HfTa2SnSe8 (No. 10), neutral tantalum vacancy, pure-element reservoirs, 36-atom supercell by r2SCAN+D3(BJ) → defect formation energy 4.0 eV
UBN (No. 63), (100) surface, 3.5 Å thick layer by PBEsol+SOC → calculated energy gap 0.0 eV
TiPd6Ni (P4/mmm), neutral Ni vacancy, 32-atom cell, from the pure elements by GGA-PBEsol (remark: doubtful) → defect formation energy 0.9 eV
Sr2CaBN3 (No. 123), (110) surface, 10.4 Å thick layer by r²SCAN → specific surface energy 0.6 J/m²
VNi2Zn (No. 123), (110) surface, 9.0 Å thick layer by LDA → mean density of states in a window of roughly ±0.2 eV centred on EF 0.775 states/eV per atom
Y3PBi2 (No. 164), (10-10) surface, 14.6 Å thick layer by GGA-PBEsol → specific surface energy 1.3 J/m²
GeSSe (No. 25) by HISS → calculated energy gap 1.5 eV
Ag2CdSnS3Se (Cm) by HSE → calculated largest energy gap near the Fermi level 1.182 eV, calculated E_LUMO − E_HOMO 1.182 eV
YPt3As (No. 107), (100) surface, 4.0 Å thick layer by MACE-MPA-0 (machine-learned potential) → specific surface energy 1.1 J/m²
VSnS2Se2 (P-3m1) by rev-vdW-DF2 → mean density of states in a window of roughly ±0.4 eV centred on EF 0.397 states/eV per atom, spin polarization P close to the Fermi level 63.04 %, maximum site-projected spin moment 1.152 μB
Zn4Se3Te (No. 38), bismuth atom occupying a tellurium lattice site, 1 out of 4 by HSE → substitution energy 2.4 eV
TaNbW2C3 (No. 160), neutral tungsten vacancy (3-fold site), 28-atom simulation cell by rev-vdW-DF2 → mean density of states in a window of roughly ±0.4 eV centred on EF 0.408 states/eV per atom